Task: estimate the vdW-DF-C09 result for InCu7 (space group Fm-3m) (cell parameters taken from Pt7In).
Answer: calculated band gap 0.0 eV